First-principles data

CuC2N3 in Cmcm | r2SCAN+rVV10 | mean onsite force constant of the copper atoms 184 N/m | mean onsite force constant of the carbon atoms 946 N/m | mean onsite force constant of the nitrogen atoms 670 N/m